Y3CF3 (R-3); DFT-r2SCAN; magnetization 0.028 T; spin polarization at the Fermi level 16 %
RuGd6Cl10 (P-1); r²SCAN+rVV10; effective mass m_n* for electrons 18° away from [10−1] 11 mₑ; effective mass m_n* for electrons 12° away from [1−11] 16 mₑ; effective mass m_n* for electrons 11° away from [111] 32 mₑ
K3Y2ScSe6 (C2/m); r²SCAN+rVV10; effective mass of holes in the a direction 0.49 mₑ; hole effective mass along the b axis 0.50 mₑ; effective mass of holes along c* 3.2 mₑ
BaSrFe2O6 (P4/mmm); r²SCAN+U; bulk modulus B 157 GPa
Al2Co3Y (P6/mmm); DFT-r2SCAN; shortest Co–Al distance 2.42 Å; shortest Y–Al distance 2.99 Å
Ni2InP (Pmmn); DFT-HSE06; theoretical band gap including spin-orbit coupling 0.00 eV
SrLaAuO3 (Cmcm); DFT-r2SCAN; r2SCAN E_g w/o SOC 2.53 eV
TcFrF6 (R-3m); DFT-r2SCAN; Tc 4d PDOS per atom integrated over occupied states 4.2; technetium 4d band centre (filled states only, valence band top at zero) -4.67 eV; F 2p PDOS per atom integrated over occupied states 5.5; fluorine 2p band centre (filled states only, valence band top at zero) -4.06 eV